Relaxed structures from a DFT study of these cases:
- a 2-atom W cluster on bare IrO2(110)
- a single W adatom on bare IrO2(110)
- a 3-atom W cluster on bare IrO2(110)
- a 4-atom W cluster on bare IrO2(110)
- a 5-atom W cluster on bare IrO2(110)
- a 6-atom W cluster on bare IrO2(110)

They can include metastable forms and reference structures, such as a clean host or a free molecule. Learned potentials proposed many of the starting structures, and made any amorphous part.

A slab (Ir36O72W3, net moment 1.1 μB), relaxed in r2SCAN+rVV10 with the first 36 atoms held:
111
Lattice="11.395 0 0 -4.3741 10.5221 0 0 0 27.2" pbc="T T F"
O 0 0 2
O 8.767 1.754 2
O 6.139 3.507 2
O 3.51 5.261 2
O 0.882 7.015 2
O -1.746 8.768 2
O 2.398 0.748 3.21
Ir 4.383 0.877 3.21
Ir 10.081 0.877 3.21
O 6.369 1.006 3.21
O -0.23 2.501 3.21
Ir 1.755 2.63 3.21
Ir 7.453 2.63 3.21
O 3.741 2.76 3.21
O 8.536 4.255 3.21
Ir -0.873 4.384 3.21
Ir 4.824 4.384 3.21
O 1.112 4.514 3.21
O 5.908 6.008 3.21
Ir 2.196 6.138 3.21
Ir 7.894 6.138 3.21
O -1.516 6.267 3.21
O 3.28 7.762 3.21
Ir -0.432 7.892 3.21
Ir 5.266 7.892 3.21
O 7.251 8.021 3.21
O 0.652 9.516 3.21
Ir -3.06 9.645 3.21
Ir 2.638 9.645 3.21
O 4.623 9.775 3.21
O 0 0 4.419
O 8.767 1.754 4.419
O 6.139 3.507 4.419
O 3.51 5.261 4.419
O 0.882 7.015 4.419
O -1.746 8.768 4.419
O 4.477 0.98 5.136
O 1.854 2.737 5.131
O -0.786 4.497 5.117
O 7.954 6.293 5.111
O 5.356 8.083 5.129
O 2.756 9.824 5.136
O 2.926 7.192 6.238
Ir 0.047 0.045 6.347
O 2.032 0.18 6.319
O -0.602 1.935 6.317
Ir 0.487 3.555 6.335
O 8.155 3.69 6.291
Ir -2.173 5.319 6.301
O 5.524 5.443 6.309
Ir 0.936 7.056 6.308
Ir 6.601 7.069 6.333
O 0.283 8.949 6.301
Ir 5.742 0.05 6.369
O 6.818 1.674 6.42
Ir 3.113 1.797 6.358
Ir 8.802 1.806 6.379
O 4.188 3.422 6.428
Ir 6.167 3.56 6.368
O 1.57 5.178 6.398
Ir 3.549 5.31 6.392
O -1.063 6.935 6.403
O 7.704 8.682 6.425
Ir -1.701 8.821 6.408
Ir 3.984 8.829 6.36
O 5.074 10.447 6.447
O -0.889 4.432 7.497
O 7.821 6.074 7.512
O 4.349 0.817 7.602
O 1.849 2.712 7.579
O 5.216 7.822 7.581
O 2.612 9.617 7.617
O 1.208 7.286 8.16
O 0.118 0.086 8.289
O 8.792 1.824 8.338
O 6.148 3.493 8.35
O 3.638 5.378 8.396
O -1.626 8.941 8.414
O -1.392 6.38 9.311
O -0.152 2.587 9.367
Ir -0.103 7.993 9.446
Ir 10.244 0.86 9.526
Ir 4.438 0.999 9.541
O 8.56 4.404 9.513
Ir -0.864 4.471 9.475
Ir 7.944 6.306 9.529
Ir 5.286 7.98 9.517
O 6.441 1.149 9.64
Ir 1.831 2.745 9.618
Ir 7.525 2.77 9.582
Ir 4.944 4.456 9.578
O 1.146 4.661 9.552
Ir 2.151 6.388 9.598
O 7.227 8.18 9.556
Ir -3.144 9.822 9.646
Ir 2.744 9.814 9.56
O 3.808 2.862 9.722
O 6.001 6.108 9.722
O 0.777 9.657 9.75
O 4.723 9.844 9.714
O 2.427 0.858 9.781
O 3.316 7.935 9.808
O 6.257 3.634 10.765
O 9.087 2.047 10.86
W -1.635 7.202 11.119
W -0.511 2.674 11.309
O -2.331 8.812 11.384
W 0.738 5.023 11.515
O 2.503 5.433 11.472
O -0.524 6.302 12.34
O 0.046 3.657 12.786

A slab (Ir36O72W3), relaxed in RPBE with the first 36 atoms held:
111
Lattice="11.395 0 0 -4.3741 10.5221 0 0 0 27.2" pbc="T T F"
O 0 0 2
O 8.767 1.754 2
O 6.139 3.507 2
O 3.51 5.261 2
O 0.882 7.015 2
O -1.746 8.768 2
O 2.398 0.748 3.21
Ir 4.383 0.877 3.21
Ir 10.081 0.877 3.21
O 6.369 1.006 3.21
O -0.23 2.501 3.21
Ir 1.755 2.63 3.21
Ir 7.453 2.63 3.21
O 3.741 2.76 3.21
O 8.536 4.255 3.21
Ir -0.873 4.384 3.21
Ir 4.824 4.384 3.21
O 1.112 4.514 3.21
O 5.908 6.008 3.21
Ir 2.196 6.138 3.21
Ir 7.894 6.138 3.21
O -1.516 6.267 3.21
O 3.28 7.762 3.21
Ir -0.432 7.892 3.21
Ir 5.266 7.892 3.21
O 7.251 8.021 3.21
O 0.652 9.516 3.21
Ir -3.06 9.645 3.21
Ir 2.638 9.645 3.21
O 4.623 9.775 3.21
O 0 0 4.419
O 8.767 1.754 4.419
O 6.139 3.507 4.419
O 3.51 5.261 4.419
O 0.882 7.015 4.419
O -1.746 8.768 4.419
O 4.516 1.02 5.177
O 1.896 2.819 5.171
O -0.755 4.576 5.16
O 7.968 6.323 5.17
O 5.376 8.087 5.195
O 2.781 9.827 5.194
Ir 5.743 0.032 6.44
O 2.018 0.176 6.381
Ir 3.104 1.788 6.408
O -0.612 1.934 6.378
Ir 0.471 3.548 6.397
Ir 6.166 3.553 6.435
O 8.157 3.683 6.37
Ir -2.172 5.312 6.388
Ir 3.543 5.306 6.419
O 5.526 5.443 6.354
Ir 0.914 7.06 6.419
Ir 6.595 7.072 6.441
O 2.903 7.196 6.37
Ir -1.711 8.809 6.439
O 0.279 8.941 6.358
Ir 0.027 0.048 6.451
O 6.808 1.664 6.524
Ir 8.796 1.791 6.454
O 4.184 3.415 6.483
O 1.556 5.174 6.463
O -1.08 6.928 6.471
O 7.69 8.685 6.53
Ir 3.983 8.813 6.465
O 5.066 10.434 6.534
O 1.791 2.62 7.646
O -0.896 4.432 7.604
O 4.33 0.776 7.673
O 7.837 6.065 7.672
O 5.237 7.848 7.744
O 2.615 9.599 7.742
O 3.631 5.401 8.425
O 0.97 7.185 8.434
O 0.03 0.054 8.515
O 8.764 1.753 8.51
O 6.199 3.627 8.476
O -1.677 8.818 8.484
O 1.175 4.591 9.404
Ir 4.467 0.928 9.638
O -0.225 2.594 9.553
Ir 7.905 6.243 9.643
Ir 2.294 6.291 9.619
Ir 1.811 2.653 9.714
Ir -0.857 4.543 9.654
Ir 5.316 7.963 9.746
Ir 2.711 9.717 9.745
O 2.503 0.793 9.822
Ir 10.108 0.889 9.763
O 6.413 1.072 9.817
Ir 7.449 2.713 9.784
O 3.807 2.784 9.76
Ir 4.866 4.418 9.769
O 8.542 4.369 9.812
O -1.511 6.38 9.778
Ir -0.393 7.966 9.78
O 7.302 8.105 9.849
Ir -2.958 9.702 9.8
O 5.94 6.074 9.88
O 0.723 9.581 9.88
O 3.349 7.858 10.016
O 4.68 9.808 10.005
O 6.139 3.561 10.992
O -1.668 8.826 11.008
O 3.257 5.05 11.131
O 0.316 0.34 11.155
O 8.709 1.755 11.223
O 0.866 6.608 11.26
W -1.081 2.867 11.427
W 1.357 4.691 11.389
W 0.952 2.003 12.139

A slab (Ir36O72W3), relaxed in PBEsol with the first 36 atoms held:
111
Lattice="11.395 0 0 -4.3741 10.5221 0 0 0 27.2" pbc="T T F"
O 0 0 2
O 8.767 1.754 2
O 6.139 3.507 2
O 3.51 5.261 2
O 0.882 7.015 2
O -1.746 8.768 2
O 2.398 0.748 3.21
Ir 4.383 0.877 3.21
Ir 10.081 0.877 3.21
O 6.369 1.006 3.21
O -0.23 2.501 3.21
Ir 1.755 2.63 3.21
Ir 7.453 2.63 3.21
O 3.741 2.76 3.21
O 8.536 4.255 3.21
Ir -0.873 4.384 3.21
Ir 4.824 4.384 3.21
O 1.112 4.514 3.21
O 5.908 6.008 3.21
Ir 2.196 6.138 3.21
Ir 7.894 6.138 3.21
O -1.516 6.267 3.21
O 3.28 7.762 3.21
Ir -0.432 7.892 3.21
Ir 5.266 7.892 3.21
O 7.251 8.021 3.21
O 0.652 9.516 3.21
Ir -3.06 9.645 3.21
Ir 2.638 9.645 3.21
O 4.623 9.775 3.21
O 0 0 4.419
O 8.767 1.754 4.419
O 6.139 3.507 4.419
O 3.51 5.261 4.419
O 0.882 7.015 4.419
O -1.746 8.768 4.419
O 4.531 1.036 5.132
O 1.906 2.837 5.125
O -0.744 4.596 5.117
O 7.981 6.344 5.128
O 5.388 8.105 5.149
O 2.792 9.844 5.148
O 2.023 0.186 6.299
Ir 3.118 1.796 6.318
O -0.607 1.945 6.303
Ir 0.479 3.564 6.31
O 8.163 3.693 6.294
Ir -2.168 5.329 6.304
O 5.533 5.449 6.279
O 2.909 7.203 6.299
O 0.28 8.95 6.284
Ir 5.75 0.044 6.353
Ir 0.034 0.061 6.38
Ir 8.802 1.804 6.385
O 4.197 3.428 6.415
Ir 6.175 3.565 6.371
O 1.569 5.191 6.393
Ir 3.556 5.316 6.356
O -1.073 6.947 6.408
Ir 0.92 7.075 6.355
Ir 6.603 7.083 6.355
Ir -1.708 8.824 6.375
Ir 3.991 8.825 6.376
O 6.818 1.678 6.454
O 7.696 8.701 6.46
O 5.075 10.45 6.465
O 4.323 0.766 7.543
O 1.796 2.62 7.507
O -0.894 4.44 7.479
O 7.831 6.054 7.545
O 5.229 7.836 7.606
O 2.611 9.597 7.604
O 6.213 3.652 8.35
O 3.652 5.415 8.306
O 0.986 7.218 8.312
O 0.053 0.082 8.378
O 8.775 1.782 8.377
O -1.667 8.855 8.355
O 1.187 4.632 9.182
O -0.204 2.63 9.348
Ir 4.483 0.962 9.473
Ir 1.83 2.698 9.503
Ir -0.839 4.582 9.475
Ir 2.311 6.319 9.454
Ir 7.918 6.279 9.477
O 2.516 0.838 9.636
Ir 10.129 0.925 9.578
O 6.428 1.098 9.64
Ir 7.468 2.742 9.603
O 3.824 2.814 9.581
Ir 4.879 4.448 9.594
O 8.564 4.403 9.631
O -1.498 6.408 9.589
Ir -0.374 7.99 9.601
Ir 5.334 7.999 9.558
Ir -2.944 9.742 9.612
Ir 2.725 9.752 9.556
O 5.956 6.11 9.693
O 7.313 8.138 9.662
O 0.74 9.612 9.687
O 3.367 7.894 9.799
O 4.694 9.842 9.793
O 6.16 3.59 10.778
O 0.889 6.741 10.842
O -1.655 8.864 10.784
O 0.321 0.401 10.899
O 3.256 5.093 10.854
O 8.745 1.789 10.963
W -1.055 2.894 11.197
W 1.339 4.654 11.15
W 0.993 2.063 11.874

A slab (Ir36O72W3, net moment 1.8 μB), relaxed in RPBE with the first 36 atoms held:
111
Lattice="11.395 0 0 -4.3741 10.5221 0 0 0 27.2" pbc="T T F"
O 0 0 2
O 8.767 1.754 2
O 6.139 3.507 2
O 3.51 5.261 2
O 0.882 7.015 2
O -1.746 8.768 2
O 2.398 0.748 3.21
Ir 4.383 0.877 3.21
Ir 10.081 0.877 3.21
O 6.369 1.006 3.21
O -0.23 2.501 3.21
Ir 1.755 2.63 3.21
Ir 7.453 2.63 3.21
O 3.741 2.76 3.21
O 8.536 4.255 3.21
Ir -0.873 4.384 3.21
Ir 4.824 4.384 3.21
O 1.112 4.514 3.21
O 5.908 6.008 3.21
Ir 2.196 6.138 3.21
Ir 7.894 6.138 3.21
O -1.516 6.267 3.21
O 3.28 7.762 3.21
Ir -0.432 7.892 3.21
Ir 5.266 7.892 3.21
O 7.251 8.021 3.21
O 0.652 9.516 3.21
Ir -3.06 9.645 3.21
Ir 2.638 9.645 3.21
O 4.623 9.775 3.21
O 0 0 4.419
O 8.767 1.754 4.419
O 6.139 3.507 4.419
O 3.51 5.261 4.419
O 0.882 7.015 4.419
O -1.746 8.768 4.419
O 4.497 1.065 5.169
O 1.798 2.764 5.175
O -0.779 4.552 5.197
O 8.013 6.29 5.197
O 5.372 7.982 5.174
O 2.767 9.822 5.169
Ir 0.025 0.035 6.445
Ir 5.721 0.035 6.406
O 2.011 0.171 6.372
Ir 3.08 1.796 6.402
Ir 8.795 1.788 6.43
O -0.618 1.925 6.391
Ir 6.16 3.547 6.43
Ir 0.45 3.553 6.447
O 8.152 3.678 6.389
Ir 3.533 5.298 6.445
O 5.525 5.429 6.391
Ir 0.907 7.045 6.433
Ir 6.618 7.04 6.446
O 2.897 7.184 6.371
Ir -1.728 8.802 6.434
Ir 3.987 8.794 6.402
O 0.266 8.937 6.365
O 6.807 1.662 6.456
O 4.166 3.414 6.477
O 1.546 5.163 6.5
Ir -2.164 5.296 6.467
O -1.081 6.918 6.508
O 7.684 8.671 6.5
O 5.064 10.418 6.476
O 4.333 0.909 7.627
O 2.687 9.611 7.626
O 1.711 2.572 7.693
O -0.898 4.346 7.747
O 7.868 6.1 7.747
O 5.229 7.828 7.692
O 8.882 1.865 8.439
O 6.197 3.656 8.44
O 0.905 6.99 8.445
O -1.778 8.78 8.445
O 0.041 0.057 8.514
O 3.548 5.32 8.514
O 6.421 1.084 9.286
O 0.683 9.562 9.317
Ir 7.53 2.746 9.622
Ir -0.424 7.904 9.629
Ir 4.443 0.928 9.695
Ir 1.797 2.697 9.674
Ir -0.83 4.449 9.743
Ir 7.938 6.202 9.743
Ir 5.312 7.955 9.674
Ir 2.662 9.719 9.693
Ir 10.125 0.902 9.796
O 3.767 2.808 9.836
Ir 4.831 4.434 9.797
Ir 2.276 6.217 9.8
Ir -3.017 9.748 9.801
O 4.657 9.817 9.835
O 2.45 0.834 9.871
O -0.187 2.56 9.885
O 1.159 4.578 9.854
O 5.946 6.071 9.886
O 3.34 7.843 9.869
O 7.293 8.088 9.854
O 8.59 4.335 9.991
O -1.485 6.312 9.962
O 0.035 0.055 11.016
O 3.548 5.314 11.016
O 8.483 1.602 11.106
O 6.108 3.187 11.108
O 0.998 7.462 11.116
O -1.376 9.046 11.118
W 6.515 1.222 11.489
W 0.592 9.424 11.504
W 5.743 0.071 13.511

A slab (Ir36O72W3, net moment 1 μB), relaxed in PBEsol with the first 36 atoms held:
111
Lattice="11.395 0 0 -4.3741 10.5221 0 0 0 27.2" pbc="T T F"
O 0 0 2
O 8.767 1.754 2
O 6.139 3.507 2
O 3.51 5.261 2
O 0.882 7.015 2
O -1.746 8.768 2
O 2.398 0.748 3.21
Ir 4.383 0.877 3.21
Ir 10.081 0.877 3.21
O 6.369 1.006 3.21
O -0.23 2.501 3.21
Ir 1.755 2.63 3.21
Ir 7.453 2.63 3.21
O 3.741 2.76 3.21
O 8.536 4.255 3.21
Ir -0.873 4.384 3.21
Ir 4.824 4.384 3.21
O 1.112 4.514 3.21
O 5.908 6.008 3.21
Ir 2.196 6.138 3.21
Ir 7.894 6.138 3.21
O -1.516 6.267 3.21
O 3.28 7.762 3.21
Ir -0.432 7.892 3.21
Ir 5.266 7.892 3.21
O 7.251 8.021 3.21
O 0.652 9.516 3.21
Ir -3.06 9.645 3.21
Ir 2.638 9.645 3.21
O 4.623 9.775 3.21
O 0 0 4.419
O 8.767 1.754 4.419
O 6.139 3.507 4.419
O 3.51 5.261 4.419
O 0.882 7.015 4.419
O -1.746 8.768 4.419
O 4.514 1.085 5.129
O 1.826 2.796 5.133
O -0.755 4.585 5.149
O 8.034 6.325 5.148
O 5.39 8.019 5.133
O 2.779 9.846 5.129
Ir 5.733 0.053 6.324
O 2.02 0.185 6.294
Ir 3.092 1.814 6.321
O -0.608 1.936 6.3
O 8.161 3.692 6.305
O 5.532 5.442 6.3
O 2.906 7.197 6.294
Ir 3.999 8.813 6.321
O 0.275 8.952 6.287
Ir 0.037 0.053 6.38
O 6.821 1.684 6.389
Ir 8.809 1.806 6.36
O 4.18 3.435 6.421
Ir 0.464 3.568 6.357
Ir 6.17 3.566 6.36
O 1.56 5.183 6.437
Ir -2.152 5.314 6.372
Ir 3.545 5.316 6.38
Ir 0.92 7.062 6.366
Ir 6.626 7.059 6.357
O 7.697 8.691 6.437
Ir -1.717 8.822 6.366
O 5.078 10.439 6.421
O -1.067 6.94 6.451
O 4.336 0.898 7.508
O 2.675 9.609 7.508
O 1.701 2.555 7.559
O -0.902 4.338 7.602
O 7.862 6.093 7.602
O 5.217 7.812 7.559
O 8.913 1.902 8.313
O 6.219 3.699 8.313
O 0.94 7.036 8.323
O -1.749 8.83 8.323
O 0.066 0.096 8.376
O 3.574 5.359 8.376
O 6.451 1.129 9.145
O 0.718 9.615 9.184
Ir 7.569 2.805 9.441
Ir 4.461 0.986 9.518
Ir 1.824 2.752 9.498
Ir -0.796 4.499 9.548
Ir 7.971 6.253 9.548
Ir -0.397 7.944 9.454
Ir 5.351 8.002 9.498
Ir 2.709 9.759 9.518
Ir 10.153 0.951 9.611
O 3.791 2.856 9.645
Ir 4.866 4.479 9.611
Ir 2.307 6.269 9.616
Ir -2.981 9.798 9.616
O 4.693 9.858 9.645
O 2.48 0.889 9.681
O -0.156 2.611 9.688
O 1.186 4.625 9.66
O 5.981 6.119 9.688
O -1.458 6.354 9.743
O 3.379 7.892 9.682
O 7.326 8.131 9.66
O 8.627 4.391 9.765
O 0.067 0.103 10.789
O 8.542 1.666 10.83
O 6.144 3.266 10.831
O 3.579 5.363 10.789
O 1.03 7.487 10.846
O -1.367 9.086 10.846
W 6.549 1.276 11.262
W 0.622 9.471 11.279
W 5.786 0.117 13.184

A slab (Ir36O72W4, net moment 1.3 μB), relaxed in r2SCAN+rVV10 with the first 36 atoms held:
112
Lattice="11.395 0 0 -4.3741 10.5221 0 0 0 27.2" pbc="T T F"
O 0 0 2
O 8.767 1.754 2
O 6.139 3.507 2
O 3.51 5.261 2
O 0.882 7.015 2
O -1.746 8.768 2
O 2.398 0.748 3.21
Ir 4.383 0.877 3.21
Ir 10.081 0.877 3.21
O 6.369 1.006 3.21
O -0.23 2.501 3.21
Ir 1.755 2.63 3.21
Ir 7.453 2.63 3.21
O 3.741 2.76 3.21
O 8.536 4.255 3.21
Ir -0.873 4.384 3.21
Ir 4.824 4.384 3.21
O 1.112 4.514 3.21
O 5.908 6.008 3.21
Ir 2.196 6.138 3.21
Ir 7.894 6.138 3.21
O -1.516 6.267 3.21
O 3.28 7.762 3.21
Ir -0.432 7.892 3.21
Ir 5.266 7.892 3.21
O 7.251 8.021 3.21
O 0.652 9.516 3.21
Ir -3.06 9.645 3.21
Ir 2.638 9.645 3.21
O 4.623 9.775 3.21
O 0 0 4.419
O 8.767 1.754 4.419
O 6.139 3.507 4.419
O 3.51 5.261 4.419
O 0.882 7.015 4.419
O -1.746 8.768 4.419
O 4.253 0.757 5.129
O 1.629 2.463 5.143
O -0.968 4.209 5.136
O 7.845 5.998 5.117
O 5.188 7.748 5.107
O 2.527 9.511 5.108
O 6.748 1.582 6.285
O 4.112 3.338 6.301
O 1.485 5.087 6.307
Ir 9.193 5.207 6.346
O -1.136 6.841 6.306
Ir 6.558 6.961 6.303
O 7.625 8.594 6.294
Ir 3.916 8.716 6.3
O 4.997 10.344 6.298
Ir 1.28 10.49 6.314
Ir 3.03 1.716 6.37
Ir 8.735 1.71 6.368
Ir 0.412 3.46 6.377
Ir 6.101 3.462 6.358
O 8.094 3.592 6.425
Ir 3.467 5.216 6.367
O 5.465 5.343 6.402
Ir 0.842 6.97 6.369
O 2.827 7.097 6.366
Ir -1.791 8.727 6.369
O 0.197 8.863 6.412
Ir 6.981 10.478 6.382
O 1.946 0.089 6.454
O -0.675 1.837 6.452
O 7.938 6.202 7.534
O 5.297 7.872 7.488
O 2.633 9.682 7.481
O 4.47 0.99 7.571
O 1.787 2.686 7.621
O -0.844 4.438 7.604
O 8.715 1.724 8.335
O 6.044 3.397 8.309
O 3.383 5.1 8.331
O 0.745 6.867 8.337
O -1.884 8.655 8.337
O 6.939 10.435 8.365
O 3.166 7.629 9.078
Ir 7.814 6.021 9.445
O 0.491 9.415 9.428
O 4.523 9.628 9.438
Ir 4.206 0.771 9.502
Ir 9.995 0.823 9.542
Ir -0.952 4.289 9.544
O 5.838 5.855 9.5
Ir 2.099 6.037 9.529
Ir 5.141 7.716 9.469
Ir 2.489 9.46 9.452
Ir 1.632 2.534 9.561
Ir 7.351 2.591 9.558
Ir 4.741 4.245 9.558
O 8.461 4.175 9.587
Ir -0.565 7.814 9.567
O 7.149 7.862 9.634
Ir -3.173 9.487 9.613
O 2.254 0.636 9.659
O 6.249 0.9 9.705
O -0.328 2.424 9.75
O 3.619 2.647 9.701
O -1.609 6.173 9.653
O 1.016 4.419 9.78
O 6.055 3.429 10.759
O 3.576 5.381 10.836
O -1.824 8.682 10.768
O 8.582 1.599 10.913
O 0.947 7.184 10.87
O 6.717 10.191 10.957
W 4.953 9.431 11.39
W 7.164 0.333 11.498
W 4.223 7.014 11.808
W 2.287 8.317 11.819

A slab (Ir36O72W4), relaxed in r2SCAN+rVV10 with the first 36 atoms held:
112
Lattice="11.395 0 0 -4.3741 10.5221 0 0 0 27.2" pbc="T T F"
O 0 0 2
O 8.767 1.754 2
O 6.139 3.507 2
O 3.51 5.261 2
O 0.882 7.015 2
O -1.746 8.768 2
O 2.398 0.748 3.21
Ir 4.383 0.877 3.21
Ir 10.081 0.877 3.21
O 6.369 1.006 3.21
O -0.23 2.501 3.21
Ir 1.755 2.63 3.21
Ir 7.453 2.63 3.21
O 3.741 2.76 3.21
O 8.536 4.255 3.21
Ir -0.873 4.384 3.21
Ir 4.824 4.384 3.21
O 1.112 4.514 3.21
O 5.908 6.008 3.21
Ir 2.196 6.138 3.21
Ir 7.894 6.138 3.21
O -1.516 6.267 3.21
O 3.28 7.762 3.21
Ir -0.432 7.892 3.21
Ir 5.266 7.892 3.21
O 7.251 8.021 3.21
O 0.652 9.516 3.21
Ir -3.06 9.645 3.21
Ir 2.638 9.645 3.21
O 4.623 9.775 3.21
O 0 0 4.419
O 8.767 1.754 4.419
O 6.139 3.507 4.419
O 3.51 5.261 4.419
O 0.882 7.015 4.419
O -1.746 8.768 4.419
O 4.413 0.999 5.127
O 1.838 2.781 5.14
O -0.769 4.505 5.137
O 7.989 6.199 5.117
O 5.342 7.978 5.107
O 2.683 9.751 5.112
Ir 5.7 0.037 6.317
O 1.998 0.166 6.316
O -0.621 1.919 6.324
O 8.148 3.668 6.303
Ir -2.149 5.283 6.35
O 5.516 5.424 6.324
Ir 6.615 7.035 6.299
O 2.889 7.179 6.326
Ir 3.971 8.802 6.302
O 0.255 8.932 6.333
Ir 0.022 0.034 6.359
O 6.792 1.658 6.386
Ir 3.075 1.792 6.364
Ir 8.785 1.792 6.353
O 4.17 3.41 6.436
Ir 0.464 3.54 6.377
Ir 6.159 3.541 6.367
O 1.544 5.166 6.442
Ir 3.525 5.294 6.384
O -1.082 6.917 6.431
Ir 0.902 7.047 6.383
O 7.687 8.666 6.379
Ir -1.732 8.806 6.374
O 5.054 10.429 6.353
O 7.859 6.082 7.54
O 5.335 7.904 7.475
O 2.605 9.666 7.492
O 4.319 0.782 7.571
O 1.722 2.59 7.617
O -0.904 4.345 7.609
O 0.111 0.127 8.32
O 8.838 1.918 8.301
O 6.208 3.595 8.342
O 3.519 5.283 8.376
O 0.882 7.05 8.38
O -1.727 8.869 8.362
O 4.68 9.857 9.123
O 3.329 7.81 9.321
Ir 4.394 0.962 9.496
Ir 10.15 1.006 9.456
O 6.374 1.085 9.543
Ir -0.847 4.444 9.548
Ir 7.937 6.183 9.459
Ir 5.344 7.961 9.472
Ir 2.687 9.733 9.495
Ir 1.779 2.699 9.556
Ir 7.46 2.685 9.586
O 3.767 2.821 9.601
Ir 4.892 4.406 9.598
Ir 2.176 6.145 9.573
O 5.97 6.053 9.629
O -1.508 6.322 9.603
Ir -0.468 7.959 9.619
O 7.305 8.056 9.593
Ir -3.037 9.685 9.615
O 2.419 0.813 9.705
O 8.56 4.308 9.657
O -0.189 2.589 9.811
O 1.11 4.554 9.772
O 0.672 9.601 9.818
O 6.163 3.517 10.778
O -1.759 8.815 10.81
O 8.688 1.444 10.885
O 3.581 5.291 10.994
O 0.912 7.169 10.978
O 6.634 10.338 10.952
W 3.86 7.187 11.24
W 4.677 10.031 11.227
W 1.895 8.773 11.605
W 3.703 8.78 13.18

A slab (Ir36O72W4), relaxed in r2SCAN+rVV10 with the first 36 atoms held:
112
Lattice="11.395 0 0 -4.3741 10.5221 0 0 0 27.2" pbc="T T F"
O 0 0 2
O 8.767 1.754 2
O 6.139 3.507 2
O 3.51 5.261 2
O 0.882 7.015 2
O -1.746 8.768 2
O 2.398 0.748 3.21
Ir 4.383 0.877 3.21
Ir 10.081 0.877 3.21
O 6.369 1.006 3.21
O -0.23 2.501 3.21
Ir 1.755 2.63 3.21
Ir 7.453 2.63 3.21
O 3.741 2.76 3.21
O 8.536 4.255 3.21
Ir -0.873 4.384 3.21
Ir 4.824 4.384 3.21
O 1.112 4.514 3.21
O 5.908 6.008 3.21
Ir 2.196 6.138 3.21
Ir 7.894 6.138 3.21
O -1.516 6.267 3.21
O 3.28 7.762 3.21
Ir -0.432 7.892 3.21
Ir 5.266 7.892 3.21
O 7.251 8.021 3.21
O 0.652 9.516 3.21
Ir -3.06 9.645 3.21
Ir 2.638 9.645 3.21
O 4.623 9.775 3.21
O 0 0 4.419
O 8.767 1.754 4.419
O 6.139 3.507 4.419
O 3.51 5.261 4.419
O 0.882 7.015 4.419
O -1.746 8.768 4.419
O 4.375 0.78 5.122
O 1.734 2.564 5.107
O -0.928 4.337 5.107
O 7.807 6.093 5.122
O 5.163 7.77 5.141
O 2.565 9.504 5.141
O 6.771 1.594 6.321
Ir 3.068 1.721 6.305
O -0.66 1.857 6.336
O 4.138 3.35 6.344
Ir 0.425 3.483 6.294
O 1.507 5.104 6.31
Ir 9.178 5.247 6.305
O -1.124 6.861 6.342
O 7.64 8.617 6.32
O 5.016 10.364 6.338
O 1.976 0.102 6.371
Ir 8.747 1.728 6.356
Ir 6.125 3.479 6.37
O 8.103 3.618 6.371
Ir 3.49 5.236 6.388
O 5.476 5.366 6.429
Ir 0.867 6.986 6.388
Ir 6.545 7 6.357
O 2.848 7.115 6.441
Ir -1.767 8.745 6.37
Ir 3.932 8.74 6.382
O 0.225 8.869 6.428
Ir 1.324 10.484 6.357
Ir 7.005 10.494 6.356
O 4.418 0.925 7.549
O 1.767 2.568 7.468
O -0.935 4.371 7.468
O 7.926 6.19 7.55
O 5.297 7.94 7.618
O 2.671 9.693 7.617
O 8.675 1.662 8.31
O 6.129 3.436 8.343
O -1.808 8.732 8.343
O 6.972 10.402 8.31
O 3.511 5.255 8.38
O 0.877 7.013 8.38
O 1.084 4.471 9.027
O -0.267 2.446 9.094
Ir 10.023 0.79 9.461
Ir 4.377 0.851 9.471
Ir 1.714 2.614 9.482
Ir -0.872 4.339 9.482
Ir 7.873 6.122 9.472
O 2.404 0.731 9.598
Ir 7.449 2.633 9.595
Ir 4.866 4.342 9.593
O 8.518 4.254 9.598
O 5.908 5.979 9.604
Ir 2.16 6.083 9.596
Ir -0.487 7.913 9.593
Ir 5.228 7.851 9.556
O 0.624 9.504 9.604
Ir -3.056 9.643 9.595
Ir 2.614 9.594 9.556
O 6.363 0.977 9.667
O 3.735 2.73 9.651
O -1.541 6.251 9.652
O 7.226 8.004 9.667
O 3.252 7.721 9.797
O 4.583 9.714 9.797
O 6.16 3.491 10.775
O -1.769 8.782 10.775
O 0.071 0.379 10.879
O 9.088 1.965 10.879
O 3.535 5.147 10.959
O 0.767 6.994 10.959
W -0.337 2.343 11.263
W 2.126 3.902 11.553
W 0.156 5.215 11.554
W 0.393 3.437 13.305
